triclinic Pd₄Cu₅Al [P1̄, #2] by r²SCAN -> electric field gradient Vzz at Al 1.73 ×10²¹ V/m², asymmetry parameter of the electric field gradient at Al 0.19, magnitude of CQ(Al) 6.12 MHz, highest NQR transition frequency for Al 1.82 MHz
tetragonal SrPtCuAs₂ [P4/nmm, #129] by r²SCAN -> electric field gradient Vzz at Sr 2.14 ×10²¹ V/m², asymmetry parameter of the electric field gradient at Sr 0.00, magnitude of CQ(Sr) 15.8 MHz, highest NQR transition frequency for Sr 2.63 MHz, electric field gradient Vzz at Cu 0.09 ×10²¹ V/m², asymmetry parameter of the electric field gradient at Cu 0.00
LaZrO2N [Pnma] by r²SCAN -> electric field gradient Vzz at N -2.47 ×10²¹ V/m², asymmetry parameter of the electric field gradient at N 0.54, magnitude of CQ(N) 1.22 MHz, highest NQR transition frequency for N 1.08 MHz
orthorhombic LaNi₅P₃ [Cmcm, #63] by r²SCAN -> electric field gradient Vzz at La 4.32 ×10²¹ V/m², asymmetry parameter of the electric field gradient at La 0.11, magnitude of CQ(La) 21.5 MHz, highest NQR transition frequency for La 4.61 MHz
hexagonal Ba₃InCl₃F₆ [P6₃/m, #176] by r²SCAN -> electric field gradient Vzz at Ba -2.69 ×10²¹ V/m², asymmetry parameter of the electric field gradient at Ba 0.48, magnitude of CQ(Ba) 15.4 MHz, highest NQR transition frequency for Ba 7.98 MHz, electric field gradient Vzz at In -8.76 ×10²¹ V/m², asymmetry parameter of the electric field gradient at In 0.00
monoclinic Y₃Co₂Zn₄ [C2/m, #12] by r²SCAN -> electric field gradient Vzz at Co -4.10 ×10²¹ V/m², asymmetry parameter of the electric field gradient at Co 0.58, magnitude of CQ(Co) 41.7 MHz, highest NQR transition frequency for Co 8.61 MHz
K2AuAs [Cmcm] by r2SCAN+rVV10 -> electric field gradient Vzz at K -1.03 ×10²¹ V/m², asymmetry parameter of the electric field gradient at K 0.66, magnitude of CQ(K) 1.50 MHz, highest NQR transition frequency for K 0.805 MHz, electric field gradient Vzz at As -10.4 ×10²¹ V/m², asymmetry parameter of the electric field gradient at As 0.11
monoclinic Li₅TcO₅ [C2/m, #12] by r²SCAN -> electric field gradient Vzz at Tc -7.80 ×10²¹ V/m², asymmetry parameter of the electric field gradient at Tc 0.41, magnitude of CQ(Tc) 24.3 MHz, highest NQR transition frequency for Tc 4.00 MHz